Calculated properties

We ran r²SCAN+U on Ni2InGeO6 in P1 and found that its calculated energy gap is 0.71 eV.

When Mg6Cu2Ag in Immm is calculated with DFT (r2SCAN), the calculated energy gap is 0.00 eV.

When Ba3TaAs3O in Pnma is calculated with hybrid DFT (HSE06), the calculated energy gap is 1.64 eV.

When AgPd3Cl8 in C2/m is calculated with hybrid DFT (HSE06), the calculated energy gap is 1.41 eV.

We ran hybrid DFT (HSE06) on DyFe2PaO8 in I-4m2 (remark: 4f levels left out) and found that its calculated energy gap is 1.55 eV.

When Tl2HI2 in C2/m is calculated with hybrid DFT (HSE06), the calculated energy gap is 2.56 eV.

When Y2RhIrAl4 in Amm2 is calculated with DFT (r2SCAN), the calculated energy gap is 0.00 eV.

We ran r²SCAN+U on Na5Fe3F14 in P21/c and found that its calculated energy gap is 3.34 eV.

We ran hybrid DFT (HSE06) on KAlVCl6 in P-31c and found that its calculated energy gap is 4.31 eV.

When Ag2AlF5 in Cmcm is calculated with DFT (r2SCAN), the calculated energy gap is 2.15 eV.

We ran hybrid DFT (HSE06) on LiCa3SbO6 in R-3c and found that its calculated energy gap is 5.48 eV.

We ran hybrid DFT (HSE06) on LiCeHf2N4 in Cmcm and found that its calculated energy gap is 0.00 eV.